Computed values

Compound, Symmetry, Functional, Result
CoRu₂Sc₄Sn, R-3m, DFT (r2SCAN), EFG tensor eigenvalue Vzz for Co 1.40 ×10²¹ V/m²; asymmetry parameter of the electric field gradient at Co 0.00; unsigned quadrupole coupling constant (QCC) of Co 14.3 MHz; highest ν_NQR(Co) 3.06 MHz; EFG tensor eigenvalue Vzz for Ru -0.89 ×10²¹ V/m²; asymmetry parameter of the electric field gradient at Ru 0.00
Li₃MnSe₆V₂, C2/m, DFT (r2SCAN), formation energy -1.11 eV/atom
N₃Sc₂Sn₃Zr₄, C2/c, DFT (r2SCAN), plasma frequency ωp 3.93 eV; square root of the mean-square Fermi velocity 4.85 ×10⁵ m/s; product of resistivity and mean free path 17.2 ×10⁻¹⁶ Ω m²; minimum plasma frequency 2.71 eV; plasma frequency along the direction where it is highest 4.43 eV; best-axis ρλ 14.4 ×10⁻¹⁶ Ω m²
GaMgSn₂Sr, I-4m2, DFT (r2SCAN), average net Bader charge per Sr atom 1.40 e; average net Bader charge per Mg atom 1.52 e; average net Bader charge per Ga atom -0.40 e; average net Bader charge per Sn atom -1.26 e
Au₂HfIn₂Pd₂Zr, P-4m2, DFT (r2SCAN), imaginary dielectric function ε2 (interband only) at 0.5 eV 17; imaginary dielectric function ε2 (interband only) at 0.75 eV 24; imaginary dielectric function ε2 (interband only) at 1 eV 30; imaginary dielectric function ε2 (interband only) at 1.25 eV 24; imaginary dielectric function ε2 (interband only) at 1.5 eV 20; imaginary dielectric function ε2 (interband only) at 2 eV 13
AuIrS₂, R-3m, DFT (r2SCAN), minimum gold–sulfur bond distance d_min 2.30 Å; minimum iridium–sulfur bond distance d_min 2.37 Å
Br₂I₂Na₂Sr, C2/m, r2SCAN+rVV10, average volume per atom 34.7 Å3/atom
Au₆MgSc₅, Immm, DFT (r2SCAN), elastic constant C11 167 GPa; elastic constant C12 91.3 GPa; elastic constant C13 68.9 GPa; elastic constant C22 134 GPa; elastic constant C23 87.6 GPa; elastic constant C33 166 GPa